Q: What does HSE06@PBE give for a (100)-oriented surface of ordered AlP0.8As0.2 in I-4 (4.4 Å thick)?
A: The calculated E_gap is 0.66 eV.

Q: What does HSE give for ordered Sc0.8Al0.2N in C2/m?
A: The calculated E_gap is 1.27 eV.

Q: What does GGA-PBE give for a (001) film of Ir (about 10 Å thick, with Ru for the outermost Ir)?
A: The calculated E_gap is 0.00 eV.

Q: What does r2SCAN+rVV10 give for Pb1 S1 Se1 Sn1 in Cm?
A: The calculated E_gap is 0.15 eV.

Q: What does GGA-PBEsol give for a (010)-oriented surface of ordered PdGe0.5Si0.5 in P21/m (3.5 Å thick)?
A: The calculated E_gap is 0.00 eV.

Task: estimate the HSE06@PBE result for ordered GeSn1.5Si0.5N4 in C2.
Answer: calculated E_gap 2.08 eV

Q: What does HSE06@PBE give for C2 K2 Pt1 in P-3m1?
A: The calculated E_gap is 1.70 eV.

Task: estimate the GLLB-SC result for Hg1 Mg5 S1 Te5 in Cm.
Answer: calculated E_gap 2.61 eV

Task: estimate the GGA-PBE result for a (010)-oriented surface of FeB-type hafnium monosilicide (7.5 Å thick).
Answer: calculated E_gap 0.00 eV

Q: What does HSE06@PBE give for a nanosheet of S4 Se2 Sn3 in C2/m (2 layers thick)?
A: The calculated E_gap is 1.55 eV.

Task: estimate the GGA-PBE result for BaWO4 in I41/amd.
Answer: calculated E_gap 4.53 eV

Task: estimate the HSE06@PBE result for HfZrBr8 in P2.
Answer: calculated E_gap 4.19 eV

Task: estimate the revPBE result for the (11-20) surface of MgCu3 in R-3m (6.8 Å film).
Answer: calculated E_gap 0.00 eV

Q: What does GGA-PBE give for the (100) surface of Ru2IrCo in I4/mmm (5.6 Å film)?
A: The calculated E_gap is 0.00 eV.

Task: estimate the DFT-LDA result for a (010)-cut slab of Cl1 K1 O3 (thickness ~8 Å, S replacing the outermost O atoms).
Answer: calculated E_gap 3.31 eV

Q: What does HSE06@PBE give for a (10-10)-oriented surface of Al1 In1 S3 in P63/mmc (13.5 Å thick)?
A: The calculated E_gap is 1.83 eV.